Mg on B's site next to interstitial H in h-BN in P63/mmc (at the measured lattice, charge -1, spin 1/2, about Cs symmetry, nucleus: B with 3 N at 1.48 to 1.51 Å, with the most spin) was studied in PBEsol on HSE06 geometries (remark: this charge is never the stable one), where its isotropic hyperfine parameter a for ¹¹B equals 63.0 MHz, its A_dip(¹¹B) (A∥ = A_iso + 2A_dip) equals 23.2 MHz, its CQ(¹¹B) equals 0.99 MHz and its local spin population from Voronoi analysis equals 0.359 electrons.